Calculated properties

- WSe₂ with 10^20.7 niobium dopant atoms per cubic centimetre, synthesized at 1100 °C with the anion share set to 0.6: our DFT code (r²SCAN) (remark: in holes, at the solubility limit) log₁₀(doping limit/cm⁻³) 21.08
- GaSb with 10^20.6 zinc dopant atoms per cubic centimetre, synthesized at 700 °C with the anion share set to 0.73: HSE (33% exact exchange) defect energies in mass action (remark: in holes, at the solubility limit) log₁₀(doping limit/cm⁻³) 20.54
- Be-doped (10^18.85 cm⁻³) GaAs alloyed with 40% GaSb and grown at 500 °C with an anion share of 0.5: VASP (PBEsol with hybrid band edges) (remark: in holes, at the solubility limit) log₁₀(doping limit/cm⁻³) 19.38
- Mg-doped CuAlO₂ (10^18.5 cm⁻³) grown at 800 °C with an anion share of 1 and a Cu share of 1: our DFT code (r²SCAN) (remark: in holes, at the solubility limit) log₁₀(doping limit/cm⁻³) 20.28
- WS₂ with 10^20.3 tantalum dopant atoms per cubic centimetre, synthesized at 1100 °C with the anion share set to 0.87: our DFT code (r²SCAN) (remark: in holes, at the solubility limit) log₁₀(doping limit/cm⁻³) 20.82
- N-doped (10^16.89 cm⁻³) ZnSe alloyed with 7% ZnS and grown at 1000 °C with an anion share of 0.31: VASP (PBEsol) (remark: in holes, at the solubility limit) log₁₀(doping limit/cm⁻³) 17.72
- GaAs, doped with 10^19 cm⁻³ Be, grown at 600 °C with anion share 0.5: our DFT code (r²SCAN) (remark: in holes, at the solubility limit) log₁₀(doping limit/cm⁻³) 20.37
- zinc-doped GaAs with a dopant concentration of 10^17.85 cm⁻³, annealed at 400 °C after growth at 720 °C, an anion share of 0.38 and a hydrogen partial pressure of 10^−1 bar: VASP (PBEsol with hybrid band edges) (remark: in holes, at the solubility limit) log₁₀(doping limit/cm⁻³) 19.55
- ZnTe with 10^16.9 arsenic dopant atoms per cubic centimetre, synthesized at 700 °C with the anion share set to 0.5: VASP (PBEsol with hybrid band edges) (remark: in holes, at the solubility limit) log₁₀(doping limit/cm⁻³) 18.28
- gallium-doped germanium grown at 900 °C with a dopant concentration of 10^19.8 cm⁻³: our DFT code (r²SCAN) (remark: in holes, at the solubility limit) log₁₀(doping limit/cm⁻³) 20.94
- SnSe with 10^19.58 sodium dopant atoms per cubic centimetre, synthesized at 450 °C with the anion share set to 1: VASP (PBEsol with hybrid band edges) (remark: in holes, at the solubility limit) log₁₀(doping limit/cm⁻³) 19.93
- MgTe with 10^17.65 sodium dopant atoms per cubic centimetre, synthesized at 680 °C with the anion share set to 1: VASP (PBEsol) (remark: in holes, at the solubility limit) log₁₀(doping limit/cm⁻³) 16.84